First-principles data

DFT-PBE predicts that the (001) surface of δ′-Ti2N in I41/amd (11.1 Å film) has a work function of 3.53 eV. PET-OMat-S (machine-learned potential) predicts that Sn3Ge2 in Cm has a volume of 31.4 Å³ per atom.